Calculated properties

CdVO₃ [Pnma], (100) face by r²SCAN+rVV10 → surface energy σ 0.96 J/m^2
Ta2Fe3Ge [R-3m], (11-23) surface by r²SCAN → surface energy σ 2.60 J/m^2